Calculations on the saddle point for O migration into the Si-terminated (111) surface of CoSi₂ (O at 2.0 at./nm², between its strongest binding sites on the surface and within 2.58 Å below it) with rev-vdW-DF2 yield a maximal displacement magnitude among host atoms of 0.72 angstrom and a deformation energy E_def of the host lattice of 1.98 eV.

Calculations on the gas-phase dissociative ionization e⁻ + Al(EtCp)Me2 → AlMe2⁺ + EtCp + 2 e⁻ with r2SCAN-D4//ωB97X-D3(BJ) (remark: not checked against measurements) yield a thermochemical reaction threshold ΔE(0 K) of 9.43 eV.

With r2SCAN, we obtain for the aluminum nitride AlN in P6₃mc (B4 phase, fixed isotropic pressure 8 GPa, tensile axis [0001], all other stresses relaxed, hydrostatic state as the reference for stress and strain) a true tensile stress at 15% strain of 50.5 GPa, a true tensile stress at 17.5% strain of 52.8 GPa, a true tensile stress at 20% strain of 51.7 GPa and a true tensile stress at 22.5% strain of 46.3 GPa.

With r2SCAN+rVV10//rev-vdW-DF2, we obtain for the reaction SiH3CH3* → SiH2CH3* + H* on Si-terminated MnP-type RhSi(011) (axes b < a < c) (remark: not checked against measurements) a reaction energy with each species adsorbed separately of -1.18 eV.